* hydroxylated α-cristobalite SiO₂(101) (single silanols, 4.9 OH/nm²), reaction O-Zr(NMe2)(OH)2* + H2O → O-Zr(OH)3* + HNMe2 (co-reactant's ligand exchange; following O-H* + Zr(NMe2)4 → O-Zr(NMe2)3* + HNMe2 and then O-Zr(NMe2)3* + H2O → O-Zr(NMe2)2(OH)* + HNMe2 and then O-Zr(NMe2)2(OH)* + H2O → O-Zr(NMe2)(OH)2* + HNMe2; the grafted Zr is bonded to one O and one OH of the surface), lateral cell size 1.63 nm²: transition-state theory on RPBE//r²SCAN+rVV10 (remark: r2SCAN+rVV10 missed its lab check on barriers) log10 of the first-order rate constant in s⁻¹ for barrier crossing from the adsorbed state at 100 °C 8.6, log10 of the first-order rate constant in s⁻¹ for barrier crossing from the adsorbed state at 200 °C 9.7, log10 of the first-order rate constant in s⁻¹ for barrier crossing from the adsorbed state at 300 °C 10.4, log10 of the first-order rate constant in s⁻¹ for barrier crossing from the adsorbed state at 400 °C 10.9